Calculated properties

r2SCAN gives Heusler Co₂MnSb (Fm3̄m) a magnetic moment per atom of 1.50 μB/atom.
PBEsol predicts that Hf₂Zr₂Si₃Ge (Pm) has an average distance from the Zr site to its 7 nearest neighbors of 2.771 Å.
PBEsol gives CdSnO₃ (R32) (at 5 GPa) a theoretical E_gap of 0.61 eV. In the lab, CdSnO3 (perovskite) at ambient pressure shows a band gap of 3.0 eV.
PBEsol predicts that Pb₂ZrTiO₆ (I4/m) (biaxial ε∥ = +3%, (001) plane) has an out-of-plane strain normal to (001) of -2.043 %.
SCAN gives Al₃AsSb₂ (Cm) (remark: doubtful: it includes the strain energy of another functional's geometry) a relative energy E_rel (reference: Imm2 ordering) of 9.199 meV per atom.
HSE06 predicts that ScInGa₂O₆ (R3) has a theoretical minimum direct band gap of 4.258 eV.
SevenNet-0 (machine-learned potential) predicts that Pt2Ni2SiGe3 (Pm) has an average volume per atom of 14.9 Å³/atom.
PBEsol gives Cd₃SeTe₂ (Imm2) a maximum first-shell Se–neighbour separation r_max of 2.672 Å.
PBEsol gives Ti2Ta3Nb3C4 (P3m1) (-0.5% uniaxial strain along [0001]) an average volume per atom of 13.4 Å³/atom.
PBEsol gives SnSiO4 (Cmmm) (+1% biaxial strain in the (001) plane) (remark: without LO-TO splitting) a highest-frequency Γ mode without LO–TO splitting of 806 cm-1.
revPBE gives TaNbC2 (P-6m2) an average volume per atom of 13.4 Å³/atom.
vdW-DF predicts that β-tin Ge (I4₁/amd) has a density of states N(E) averaged over approximately EF ± 0.2 eV of 0.474 states/eV per atom and an average electron speed at the Fermi level of 11.86 10⁵ m/s.
MS2 predicts that Td-WTe₂ (-3.6% (001) biaxial strain, out-of-plane dimension fixed) has a density of states N(E) averaged over approximately EF ± 0.4 eV of 0.241 states/eV per atom.
MACE-MPA-0 (machine-learned potential) predicts that Si₄GeSn₃ (P2) (biaxial ε∥ = -2%, (001) plane) has an energy relative to the unstrained structure of 5.006 meV per atom and an average of the two in-plane principal stresses (tension taken as positive) of -1.541 GPa.
SevenNet-l3i5 (machine-learned potential) gives Ru₂CoSn (P4/mmm) a relative energy E_rel (reference: Fm3̄m ordering) of 20.80 meV per atom.
MACE-MPA-0+D3(BJ) (machine-learned potential) gives Sr₂ScNbO₆ (I4/m) (uniaxial strain ∥ [100]: +1.5%) an average volume per atom of 13.4 Å³/atom.